Task: estimate the HSE result for AgSb3 in R-3m.
Answer: near-Fermi-level density of states (DOS, window half-width ≈ 0.4 eV) 0.423 states/eV per atom

Task: estimate the HISS result for Ga substituting for Al (next to 6 Al and 4 Ni) in CaNi5Al7 in C2 (1 in 14).
Answer: near-Fermi-level density of states (DOS, window half-width ≈ 0.4 eV) 0.305 states/eV per atom

Task: estimate the r²SCAN+D3(BJ) result for substitutional oxygen on the nitrogen site (site 3 of 4) in ordered Hf0.375Ti0.625N in R-3m (12.5% O substitution).
Answer: near-Fermi-level density of states (DOS, window half-width ≈ 0.4 eV) 0.391 states/eV per atom

Q: What does r²SCAN give for Se substituting for S (site 4 of 5) in Hf2TaS5Te in P3m1 (1 in 20)?
A: The near-Fermi-level density of states (DOS, window half-width ≈ 0.4 eV) is 0.322 states/eV per atom.

Q: What does optPBE-vdW give for Sn5Nb in Pmma?
A: The near-Fermi-level density of states (DOS, window half-width ≈ 0.4 eV) is 0.488 states/eV per atom.

Task: estimate the WC result for inverse Heusler CoFe2Ge.
Answer: near-Fermi-level density of states (DOS, window half-width ≈ 0.4 eV) 0.646 states/eV per atom, spin polarization around the Fermi energy -3.31 % and maximum spin magnetic moment on a single atom 2.536 Bohr magnetons

Q: What does GFN1-xTB (tight binding) give for Mo3NbS4Se4 in P-6m2 (remark: doubtful: it relaxed to a cell whose proportions differ from the given one's by over 8%)?
A: The near-Fermi-level density of states (DOS, window half-width ≈ 0.4 eV) is 0.387 states/eV per atom, the Voigt–Reuss–Hill shear modulus is 20.19 GPa, the Hill Young's modulus EH is 53.42 GPa, the stiffness matrix element C11 is 126.6 GPa, the stiffness matrix element C12 is 36.98 GPa and the stiffness matrix element C13 is 13.31 GPa.

Task: estimate the r²SCAN+D3(BJ) result for neutral antisite aluminum on the boron sublattice in Al2ScB6 in P6/mmm (54-atom supercell).
Answer: near-Fermi-level density of states (DOS, window half-width ≈ 0.4 eV) 0.154 states/eV per atom

Q: What does HSE03 give for Ge substituting for Ga (site 4 of 9) in Ir2Ga9 in Pc (1 in 36)?
A: The near-Fermi-level density of states (DOS, window half-width ≈ 0.4 eV) is 0.187 states/eV per atom.

Q: What does r²SCAN give for Mo3TaSe8 in Imm2?
A: The near-Fermi-level density of states (DOS, window half-width ≈ 0.4 eV) is 0.293 states/eV per atom.

Task: estimate the MGGAC result for a neutral aluminum vacancy (5-fold site) in Al2Rh2Ca in P4/nmm (30-atom supercell).
Answer: near-Fermi-level density of states (DOS, window half-width ≈ 0.4 eV) 0.385 states/eV per atom

Task: estimate the GGA-PBEsol result for a neutral germanium vacancy in PtSnGe in F-43m (24-atom supercell).
Answer: near-Fermi-level density of states (DOS, window half-width ≈ 0.4 eV) 0.360 states/eV per atom

Task: estimate the optPBE-vdW result for TiTe2 in P63mc.
Answer: near-Fermi-level density of states (DOS, window half-width ≈ 0.4 eV) 0.539 states/eV per atom

Q: What does PBEsol+SOC give for substitutional sodium on the zirconium site in Ir5ZrP in P4/mmm (1 out of 4)?
A: The near-Fermi-level density of states (DOS, window half-width ≈ 0.4 eV) is 0.727 states/eV per atom.

Q: What does r²SCAN give for a neutral oxygen vacancy (next to 1 Ir) in IrK2O4 in C2/m (28-atom supercell) (remark: doubtful)?
A: The near-Fermi-level density of states (DOS, window half-width ≈ 0.4 eV) is 0.309 states/eV per atom, the spin polarization around the Fermi energy is 91.71 % and the net spin magnetization integrated over the cell is 6 Bohr magnetons.

Q: What does HSE give for InAu6 in P4/mmm (remark: doubtful: the k-mesh, or the interpolation on it, may be too coarse)?
A: The near-Fermi-level density of states (DOS, window half-width ≈ 0.4 eV) is 0.273 states/eV per atom.